First-principles data

DD-PBE0 on HSE06 geometries run on bixbyite In2O3 (Ia-3), Ir on In's site, charge +2, spin 1, on the In site with 6 O at a mean 2.18 Å, about Ci symmetry, nucleus: In with 6 O at 2.10 to 2.41 Å, 3.39 Å from the atom with the most spin, mean of 2 alike (remark: the isotropic part lacks core polarization) finished: ¹¹⁵In isotropic hyperfine constant = 38.1 MHz, axial hyperfine parameter b for indium-115 (with A∥ = a + 2b) = 4.14 MHz